PBEsol ΔSCF on HSE06 geometries run on a-Al2O3-coated a-In3GaZn2O8, Al atom (bonded to 3 O at 1.71 to 1.78 Å and 1 N at 1.89 Å; bonded to the added N; 0.5 Å into the amorphous Al2O3 from the interface) at an O vacancy with added N (charge +1; 0.1 Å into the amorphous In3GaZn2O8 from the interface) in a stack (remark: atoms' shifts narrowly missed their lab check; one small model of the interface; the frozen core made Al's shifts 12% off in test molecules) finished: core-level Al 2p binding-energy shift (relative to the mean line inside the amorphous Al2O3 without the defect) = 0.27 eV, initial-state part of the Al 2p shift (relative to the mean line inside the amorphous Al2O3 without the defect) = 0.46 eV, final-state (screening) part of the Al 2p shift (relative to the mean line inside the amorphous Al2O3 without the defect) = -0.19 eV